First-principles data

DFT (r2SCAN) gives antimony-121 Mössbauer spectra of Ti3Nb3Sb2 [Pmm2, #25] a mean IS (vs. InSb) of 3.14 mm/s.
r²SCAN+rVV10 gives antimony-121 Mössbauer spectra of Ca4La2Sb3O2 [I4/mmm, #139] a mean IS (vs. InSb) of 1.71 mm/s.